Calculated properties

Crystal & Space group & System & Theory & Remark & Surface energy per unit area [J/m^2] \\
\hline
Ti6Ga2C & P-3m1 & (10-11) surface & r2SCAN meta-GGA & - & 2.1 \\
ZrS3 & P21/m & (001) surface & r2SCAN+rVV10 & - & 0.2 \\
Zr$_{5}$Sn$_{4}$ & P6$_{3}$/mcm, hexagonal & (30$\bar{3}$4) facet & r2SCAN meta-GGA & - & 1.4 \\
Zr$_{5}$CuSb$_{3}$ & P6$_{3}$/mcm, hexagonal & (11$\bar{2}$0) facet & r2SCAN+rVV10 & - & 1.7 \\
CaPtAl & Pnma, orthorhombic & (1 1 2) facet & r2SCAN meta-GGA & - & 1.1 \\
Cu8Mg4Ge4Te15S & Cm & (001) surface & r2SCAN meta-GGA & may be polar & 0.4 \\
NbW8 & R-3 & (5-4-13) surface & r2SCAN meta-GGA & - & 3.6 \\
TiTa5C3 & C2/m & (001) surface & r2SCAN meta-GGA & - & 2.9 \\
AgVN$_{2}$ & I$\bar{4}$2d, tetragonal & (1 1 2) facet & r2SCAN meta-GGA & - & 1.6 \\
BaRhGe3 & I4mm & (112) surface & r2SCAN meta-GGA & - & 0.8 \\
V$_{5}$Si$_{3}$N & P6$_{3}$/mcm, hexagonal & (11$\bar{2}$2) facet & r2SCAN meta-GGA & - & 2.3 \\
RbCuO & I4/mmm, tetragonal & (1 1 0) facet & r2SCAN meta-GGA & - & 0.2 \\
ScRh$_{4}$In$_{3}$ & I4/mmm, tetragonal & (1 1 6) facet & DFT-LDA & - & 1.8 \\
Cu$_{4}$HfTe$_{4}$ & P$\bar{4}$3m, cubic & (1 0 0) facet & r2SCAN+rVV10 & - & 0.5 \\
CuPt-ordered Ga2AsP & R3m & (11-26) surface & r2SCAN meta-GGA & - & 1.0 \\
TlCuHfSe$_{3}$ & Cmcm, orthorhombic & (0 1 0) facet & r2SCAN meta-GGA & - & 0.2 \\
Ca$_{2}$CdAs$_{2}$ & Cm, monoclinic & (1 0 0) facet & r2SCAN meta-GGA & may be polar & 0.8 \\
La3AgSnS7 & P63 & (0001) surface & r2SCAN meta-GGA & - & 0.7 \\
Mn$_{3}$Cu & C2/m, monoclinic & (1 0 0) facet & r2SCAN meta-GGA & - & 2.0 \\
Ba$_{4}$SbCl$_{5}$ & Pmn2$_{1}$, orthorhombic & (0 1 1) facet & r2SCAN meta-GGA & - & 0.3 \\
Mg$_{3}$CdGa$_{8}$Sn$_{4}$N$_{16}$ & I$\bar{4}$m2, tetragonal & (1 1 6) facet & r2SCAN meta-GGA & - & 2.0 \\
Ba$_{2}$AgScO$_{4}$ & P4/mmm, tetragonal & (0 0 1) facet & r2SCAN meta-GGA & - & 1.1 \\
eta2-CuAl & - & (1 0 $\bar{1}$) facet & DFT (PBEsol) & - & 1.5 \\
La$_{6}$Rh$_{3}$Au & P2$_{1}$/m, monoclinic & (1 0 $\bar{2}$) facet & r2SCAN meta-GGA & - & 0.6 \\
corundum-type Ti$_{2}$O$_{3}$ & R$\bar{3}$c, rhombohedral & (01$\bar{1}$2) facet & r2SCAN meta-GGA & - & 1.3 \\
NbW$_{4}$ & R$\bar{3}$m, rhombohedral & (01$\bar{1}$2) facet & r2SCAN meta-GGA & - & 3.6 \\
ScZnGa$_{2}$ & P4/mmm, tetragonal & (1 0 1) facet & DFT-LDA & - & 1.6 \\
La$_{3}$Mn$_{2}$Sb$_{3}$O$_{14}$ & R$\bar{3}$m, rhombohedral & (10$\bar{1}$1) facet & r2SCAN meta-GGA & may be polar & 1.0 \\
LiNi$_{3}$O$_{4}$ & C2/m, monoclinic & (0 0 1) facet & r2SCAN+U+rVV10 & - & 1.1 \\
Zr$_{3}$Ge$_{2}$ & P4/mbm, tetragonal & (2 1 1) facet & r2SCAN meta-GGA & - & 1.8 \\
Nb$_{3}$Ru$_{4}$Zn & P4/mmm, tetragonal & (1 1 3) facet & r2SCAN meta-GGA & - & 2.5 \\
Sn3Ge & P-4m2 & (110) surface & r2SCAN+rVV10 & - & 0.8 \\